DFT results

| formula | symmetry | theory | result | experiment |
|---|---|---|---|---|
| Zn2CdNi3 | No. 160 | r²SCAN | density 8.83 g/cm³; energy above competing phases 146 meV/atom; cohesive energy 3.03 eV/atom; states at Fermi level 0.69 per eV per atom | - |
| HgTaS2 | P63/mmc | PBEsol | volume 20.6 Å³/atom | - |
| gamma-CuTi | No. 129 | r²SCAN | density 6.56 g/cm³; energy above competing phases -10 meV/atom; cohesive energy 4.43 eV/atom; states at Fermi level 0.58 per eV per atom | CuTi (amorphous): density = 6.25 g/cm³ |
| GeTe3I2 | No. 164 | rev-vdW-DF2 | density 5.60 g/cm³; energy above competing phases 48 meV/atom | - |
| InAsTe2 | No. 166 | HSE06+D3 | volume 26.8 Å³/atom | - |
| ordered Na0.5Li0.5Bi | No. 123 | PBEsol | resistivity at 300 K of a square wire 8 nm wide 15.7 μΩ cm | - |
| ReLi2Na3O6 | No. 12 | an optimally tuned hybrid with spin-orbit coupling | calculated band gap 4.37 eV | - |
| CdPbI4 | No. 12 | r2SCAN+rVV10 | density 5.82 g/cm³; energy above competing phases 16 meV/atom; cohesive energy 2.41 eV/atom | - |